With r2SCAN, we obtain for IrPt3Pb4 in P21/m a density ρ of 15.20 g/cm^3, a signed distance to the hull of all other phases (positive above) of 55 meV per atom, a cohesive energy of 4.62 eV per atom and an electronic DOS g(E_F) of 0.42 per eV per atom. With r2SCAN+rVV10, we obtain for BaPbS₂ in Amm2 a density ρ of 5.75 g/cm^3 and a cohesive energy of 4.41 eV per atom. With r2SCAN, we obtain for Nb₁₂Al₃C₈ in P6₃/mcm a density ρ of 6.94 g/cm^3, a signed distance to the hull of all other phases (positive above) of -18 meV per atom, a cohesive energy of 7.14 eV per atom and an electronic DOS g(E_F) of 0.26 per eV per atom. With r2SCAN, we obtain for Pm8Al3N6 in P-3m1 a density ρ of 6.95 g/cm^3, a signed distance to the hull of all other phases (positive above) of 38 meV per atom and an electronic DOS g(E_F) of 0.22 per eV per atom. With r2SCAN+rVV10, we obtain for TlTaF8 in P-1 a density ρ of 5.62 g/cm^3, a signed distance to the hull of all other phases (positive above) of 38 meV per atom and a cohesive energy of 4.66 eV per atom. With r2SCAN, we obtain for Ca₇Co₈N₈ in P-4m2 a density ρ of 4.07 g/cm^3, a signed distance to the hull of all other phases (positive above) of 97 meV per atom, a cohesive energy of 4.50 eV per atom and an electronic DOS g(E_F) of 0.22 per eV per atom. With HSE06, we obtain for IrZnGa₂ in P4₂/mnm a density ρ of 9.37 g/cm^3 and a signed distance to the hull of all other phases (positive above) of -68 meV per atom. With r2SCAN+rVV10, we obtain for Ba2H3(OH) in P21/m a density ρ of 4.45 g/cm^3, a signed distance to the hull of all other phases (positive above) of 5 meV per atom and a cohesive energy of 3.52 eV per atom. Calculations on Cs3TiS3 in C2/m with r2SCAN yield a density ρ of 3.60 g/cm^3, a signed distance to the hull of all other phases (positive above) of -7 meV per atom and a cohesive energy of 3.75 eV per atom. Calculations on Ti₅V₇Ge₈C₈ in P-3m1 with r2SCAN yield a density ρ of 6.08 g/cm^3, a signed distance to the hull of all other phases (positive above) of 72 meV per atom, a cohesive energy of 5.84 eV per atom and an electronic DOS g(E_F) of 0.36 per eV per atom. Calculations on TiVGe in I4/mmm with r2SCAN yield a density ρ of 6.30 g/cm^3, a signed distance to the hull of all other phases (positive above) of -28 meV per atom, a cohesive energy of 5.05 eV per atom and an electronic DOS g(E_F) of 0.44 per eV per atom. With r2SCAN+rVV10, we obtain for Hg₂AlBr₅ in P2₁ a density ρ of 5.40 g/cm^3, a signed distance to the hull of all other phases (positive above) of 25 meV per atom and a cohesive energy of 2.44 eV per atom. Calculations on Lu₁₆Zr₁₅O₅₂(BO₃)F in Pm with r2SCAN yield a density ρ of 6.13 g/cm^3, a signed distance to the hull of all other phases (positive above) of 146 meV per atom and a cohesive energy of 7.26 eV per atom. Calculations on Li₂TbYTe₄ in C2/m with r2SCAN+rVV10 yield a density ρ of 5.61 g/cm^3. With r2SCAN, we obtain for Cs₁₁Sb₃O₁₃ in Pm a density ρ of 4.25 g/cm^3, a signed distance to the hull of all other phases (positive above) of 49 meV per atom and a cohesive energy of 3.52 eV per atom. With r2SCAN, we obtain for Sr₄TiO₆ in R-3c a density ρ of 5.04 g/cm^3, a signed distance to the hull of all other phases (positive above) of 60 meV per atom and a cohesive energy of 5.78 eV per atom. With r2SCAN, we obtain for Sn₁₃Ge₄ in Fd-3m a density ρ of 4.83 g/cm^3, a signed distance to the hull of all other phases (positive above) of 55 meV per atom and a cohesive energy of 3.32 eV per atom. Calculations on beta-osmium tetraphosphide with r2SCAN yield a density ρ of 6.66 g/cm^3, a signed distance to the hull of all other phases (positive above) of -35 meV per atom and a cohesive energy of 4.80 eV per atom. Measurements on it find a density of 6.73 g/cm³ (h (triclinic), 298 K, X-ray density). Calculations on Mo3S3Br in R-3 with r2SCAN yield a density ρ of 5.53 g/cm^3, a signed distance to the hull of all other phases (positive above) of 11 meV per atom, a cohesive energy of 4.68 eV per atom and an electronic DOS g(E_F) of 0.63 per eV per atom. With r2SCAN, we obtain for chalcopyrite zinc silicon diarsenide a density ρ of 4.71 g/cm^3 and a signed distance to the hull of all other phases (positive above) of -111 meV per atom. In experiments on it, the density is 4.7 g/cm³ (chalcopyrite). With r2SCAN+rVV10, we obtain for Hf₆Ga₃Ge₇Te₂ in I-4m2 a density ρ of 10.11 g/cm^3, a signed distance to the hull of all other phases (positive above) of 18 meV per atom, a cohesive energy of 5.20 eV per atom and an electronic DOS g(E_F) of 0.30 per eV per atom. With r2SCAN+rVV10, we obtain for AgCdAuSnS₄ in I-4 a density ρ of 5.74 g/cm^3 and a cohesive energy of 3.36 eV per atom. Calculations on SmPt₂Ge₂ in P4/nmm with r2SCAN yield a density ρ of 12.17 g/cm^3, a signed distance to the hull of all other phases (positive above) of 13 meV per atom and an electronic DOS g(E_F) of 0.49 per eV per atom. Calculations on CaLaN in F-43m with r2SCAN+rVV10 yield a density ρ of 4.44 g/cm^3, a cohesive energy of 4.69 eV per atom and an electronic DOS g(E_F) of 0.429 per eV per atom.